{"formula": "Fe2CoB2", "sg": "P4/mbm", "xc": "PBEsol", "E_VRH [GPa]": 331.7, "elastic tensor component C11 [GPa]": 399.3, "elastic tensor component C12 [GPa]": 195.2, "elastic tensor component C13 [GPa]": 228.0, "elastic tensor component C33 [GPa]": 331.2, "elastic tensor component C44 [GPa]": 210.8}
{"formula": "Cr2NiZn", "sg": "P4/mmm", "xc": "PBEsol", "E_VRH [GPa]": 142.8, "frequency of the highest optical mode at Γ in the computed cell [cm⁻¹]": 297.3, "Poisson's ratio from the Hill-averaged bulk and shear moduli": 0.357}
{"formula": "GaAl4P5", "sg": "I-4m2", "xc": "HSE06", "remark": "doubtful: the result may have an error that comes from the set-up or the analysis", "E_VRH [GPa]": 130.0, "elastic tensor component C11 [GPa]": 159.0, "elastic tensor component C12 [GPa]": 23.99, "elastic tensor component C13 [GPa]": 59.97}
{"formula": "Hf5Fe4Ga", "sg": "P4/mmm", "xc": "PBEsol", "E_VRH [GPa]": 169.1, "elastic tensor component C11 [GPa]": 269.3, "elastic tensor component C12 [GPa]": 95.26, "elastic tensor component C13 [GPa]": 136.9, "elastic tensor component C33 [GPa]": 222.9, "elastic tensor component C44 [GPa]": 64.79}
{"formula": "Sr2HfFeO6", "sg": "Fm-3m", "xc": "r2SCAN", "remark": "doubtful: the run may have ended in a false, metastable or unconverged electronic or spin state", "E_VRH [GPa]": 248.4, "elastic tensor component C11 [GPa]": 299.8, "elastic tensor component C12 [GPa]": 37.31}
{"formula": "NbVS2Se2", "sg": "P-3m1", "xc": "rVV10", "E_VRH [GPa]": 66.08, "elastic tensor component C11 [GPa]": 122.7, "elastic tensor component C12 [GPa]": 22.97, "elastic tensor component C13 [GPa]": 17.16, "elastic tensor component C33 [GPa]": 51.24, "elastic tensor component C44 [GPa]": 14.14}
{"formula": "SnVS2Se2", "sg": "P-3m1", "xc": "rVV10", "E_VRH [GPa]": 51.70, "elastic tensor component C11 [GPa]": 108.0, "elastic tensor component C12 [GPa]": 37.94, "elastic tensor component C13 [GPa]": 18.67, "elastic tensor component C33 [GPa]": 37.96, "elastic tensor component C44 [GPa]": 11.27}
{"formula": "Cr2Ga2Se5", "sg": "P-3m1", "xc": "rVV10", "E_VRH [GPa]": 47.56, "elastic tensor component C11 [GPa]": 75.54, "elastic tensor component C12 [GPa]": 30.62, "elastic tensor component C13 [GPa]": 24.24, "elastic tensor component C33 [GPa]": 66.33, "elastic tensor component C44 [GPa]": 13.00}
{"formula": "Y3FeAl5", "sg": "P-62m", "xc": "PBEsol", "remark": "not the ground state", "E_VRH [GPa]": 138.7, "elastic tensor component C11 [GPa]": 140.2, "elastic tensor component C12 [GPa]": 41.16, "elastic tensor component C13 [GPa]": 63.08, "elastic tensor component C33 [GPa]": 142.6, "elastic tensor component C44 [GPa]": 81.60}